{"compound": "hP12-tungsten diboride", "method": "DFT-PBEsol", "electronic DOS in a window of about ±0.4 eV centered on the Fermi energy [states/eV per atom]": 0.263}
{"compound": "La₂PtAl intermetallic", "space_group": "R3m", "method": "AM05", "electronic DOS in a window of about ±0.4 eV centered on the Fermi energy [states/eV per atom]": 0.791}
{"compound": "beta-Ti₃Au", "space_group": "Pm3̄n", "system": "Co-on-Au substitution, 12.5% Co substitution", "method": "HSEsol", "electronic DOS in a window of about ±0.4 eV centered on the Fermi energy [states/eV per atom]": 0.707}
{"compound": "CsCl-type ruthenium monosilicide", "space_group": "Pm3̄m", "system": "Ti-on-Si substitution, 1-in-16 replacement", "method": "MS-B86bl", "electronic DOS in a window of about ±0.4 eV centered on the Fermi energy [states/eV per atom]": 0.142}
{"compound": "scandium zirconium carbide Sc₂Zr₃C₄", "space_group": "C2/m", "system": "Nb-on-Zr substitution (6-fold site), 1-in-9 replacement", "method": "DFT (LDA)", "electronic DOS in a window of about ±0.4 eV centered on the Fermi energy [states/eV per atom]": 0.383}
{"compound": "magnesium copper oxide MgCu₂O₄", "space_group": "Imma", "system": "neutral Li interstitial, simulation box of 28 atoms", "method": "r2SCAN+rVV10", "electronic DOS in a window of about ±0.4 eV centered on the Fermi energy [states/eV per atom]": 0.234, "spin polarisation in the vicinity of the Fermi level [%]": -54.20, "total spin magnetic moment of the cell [Bohr magnetons]": 4.993, "maximum site-projected spin moment [Bohr magnetons]": 0.976}
{"compound": "YPd3Al2", "space_group": "P63/mmc", "method": "hybrid DFT (HSE06)", "electronic DOS in a window of about ±0.4 eV centered on the Fermi energy [states/eV per atom]": 0.341}
{"compound": "platinum gallium silicide Pt₂GaSi", "space_group": "P2₁/m", "method": "v2-sregTM", "electronic DOS in a window of about ±0.4 eV centered on the Fermi energy [states/eV per atom]": 0.234}
{"compound": "Y₄GaTeSe₂", "space_group": "P2/m", "system": "Al-on-Ga substitution, 1-in-4 replacement", "method": "DFT (r2SCAN)", "electronic DOS in a window of about ±0.4 eV centered on the Fermi energy [states/eV per atom]": 0.360}
{"compound": "Pd₃RhNi₄As₂P₂", "space_group": "I4mm", "method": "DFT-PBEsol", "electronic DOS in a window of about ±0.4 eV centered on the Fermi energy [states/eV per atom]": 0.566, "VRH shear modulus G [GPa]": 25.77, "Hill Young's modulus EH [GPa]": 74.00, "highest phonon frequency at q = 0 for the cell used in the calculation [cm-1]": 416.0, "mixing enthalpy with respect to P4mm Rh₂Ni₂AsP and P4mm Pd₂Ni₂AsP [meV atom⁻¹]": 7.823, "Poisson's ratio (Voigt–Reuss–Hill average)": 0.436}
{"compound": "PdAgZn2", "space_group": "Fm-3m", "system": "Pt substituting for Pd, 1 in 8", "method": "hybrid DFT (HSE06)", "electronic DOS in a window of about ±0.4 eV centered on the Fermi energy [states/eV per atom]": 0.260}
{"compound": "Mg₂PdAu₄Zn intermetallic", "space_group": "P4/mmm", "system": "neutral antisite Pd on the Au sublattice, simulation box of 32 atoms", "method": "r2SCAN+SOC", "electronic DOS in a window of about ±0.4 eV centered on the Fermi energy [states/eV per atom]": 0.301}
{"compound": "ordered Ba₀.₂₅Ca₀.₇₅Al₂", "space_group": "R3m", "method": "DFT-PBEsol", "electronic DOS in a window of about ±0.4 eV centered on the Fermi energy [states/eV per atom]": 0.516}
{"compound": "Y₂Sc₂CdIn₁₁ intermetallic", "space_group": "Cm", "system": "two widely spaced dopants", "method": "DFT (r2SCAN)", "electronic DOS in a window of about ±0.4 eV centered on the Fermi energy [states/eV per atom]": 0.399}
{"compound": "Ta₃TiC₃Si", "space_group": "Cm", "method": "DFT-PBEsol", "electronic DOS in a window of about ±0.4 eV centered on the Fermi energy [states/eV per atom]": 0.332}
{"compound": "BaCa₂LaAg₄ intermetallic", "space_group": "R3̄m", "system": "K-on-Ba substitution, 1-in-4 replacement", "method": "r2SCAN+D3(BJ)", "electronic DOS in a window of about ±0.4 eV centered on the Fermi energy [states/eV per atom]": 0.656}
{"compound": "Ti₃Ir₂In₃ intermetallic", "space_group": "P6̄2m", "system": "Mo-on-Ti substitution, 1-in-9 replacement", "method": "DFT (r2SCAN)", "electronic DOS in a window of about ±0.4 eV centered on the Fermi energy [states/eV per atom]": 0.460}
{"compound": "InAl₂ intermetallic", "space_group": "P3̄m1", "system": "Cd-on-Al substitution, 1-in-18 replacement", "method": "AM05", "electronic DOS in a window of about ±0.4 eV centered on the Fermi energy [states/eV per atom]": 0.406}
{"compound": "silver copper iodide AgCu₂I₄", "space_group": "I4̄", "system": "neutral Cu vacancy defect (site 2 of 2), simulation box of 35 atoms", "method": "r2SCAN-L", "electronic DOS in a window of about ±0.4 eV centered on the Fermi energy [states/eV per atom]": 0.908}
{"compound": "1T-TaS2", "space_group": "P-3m1", "system": "La substituting for Ta, 1 in 9", "method": "DFT (LDA)", "electronic DOS in a window of about ±0.4 eV centered on the Fermi energy [states/eV per atom]": 0.436}
{"compound": "LuCo3B2", "space_group": "P6/mmm", "system": "neutral H interstitial, 36-atom cell", "method": "hybrid DFT (HSE06)", "electronic DOS in a window of about ±0.4 eV centered on the Fermi energy [states/eV per atom]": 0.241}
{"compound": "Zr₃PtNiAuZn₃", "space_group": "P3", "system": "Hf-on-Zr substitution, 1-in-9 replacement", "method": "r2SCAN+SOC", "electronic DOS in a window of about ±0.4 eV centered on the Fermi energy [states/eV per atom]": 0.548}
{"compound": "HfZr2Ru3Ge2Si", "space_group": "Amm2", "method": "hybrid DFT (HSE06)", "electronic DOS in a window of about ±0.4 eV centered on the Fermi energy [states/eV per atom]": 0.324}
{"compound": "CaMg₈Rh₄ intermetallic", "space_group": "I4/mmm", "method": "OFR2", "remark": "doubtful: the average over energy may be far from the value at the Fermi level itself, and can even change the other way", "electronic DOS in a window of about ±0.4 eV centered on the Fermi energy [states/eV per atom]": 0.525}